Simulation summary

- Ge4SiS6 (Cc): HSE06+SOC ratio of electrical conductivity to relaxation time at 900 K without doping 1.3e-05 ×10¹⁸ per Ω m s